Computed values

When the metal atom (of those within 4 Å) whose 1s level changes most at interstitial H (charge +1) in In-Ga-Zn oxide (amorphous, 2:1:1 metal atomic ratio) is calculated with HSE06 on r2SCAN geometries (remark: such values missed their lab check; a learned potential made the glass; some sites include a lasting rearrangement of the glass), the ⁷¹Ga nuclear quadrupole coupling constant C_Q (mean absolute value, 7 sites with Ga in that position) is 20.2 MHz, the lower end of the range of unsigned ⁷¹Ga quadrupole couplings C_Q at 7 such gallium sites is 15.6 MHz, the highest gallium-71 quadrupolar coupling magnitude C_Q across 7 sites where the atom is gallium is 26.1 MHz and the 1σ scatter in the magnitude of C_Q(⁷¹Ga) over 7 sites occupied by Ga is 4.0 MHz.
We ran HSE06 on r2SCAN geometries on an In atom (bonded to 5 O; to 6 O without the defect; 2.36 Å from the defect) at an O vacancy holding one H (charge +1; as H on metal; the missing O was bonded to 4 In; nearest metals In at 2.2 Å, In at 2.3 Å, In at 2.3 Å, In at 2.4 Å and In at 3.6 Å) in amorphous In-Ga oxide (In:Ga = 3:1) (remark: such values missed their lab check, which had only other elements; a learned potential made the glass) and found that its C_Q(¹¹⁵In) is -261 MHz.
We ran HISS on the point defect Sc$_\text{Ti}$ in anatase titanium dioxide (total spin moment of 0 μB in the +1 charge state and 1 μB in the 0 charge state) (remark: the same atoms are lower as another defect; the spin is unsure; may be a broken-symmetry spin state; such values missed their lab check) and found that its PL band width W(0 K) for electron capture by the +1 state is 0.65 eV.
When Mg on Hf's site next to interstitial H in monoclinic HfO2 (P21/c) (net spin 1 μB at charge 0 and 0 μB at charge -1) is calculated with HISS (remark: one charge is never the lowest (negative U); the host also self-traps holes; from an extrapolated curve; such barriers missed their lab check, and real ones can be far lower), the classical barrier to hole trapping by the defect in charge state -1, from configuration-coordinate curves is 0.02 eV and the Marcus hole-capture barrier, q = -1 is 0.02 eV.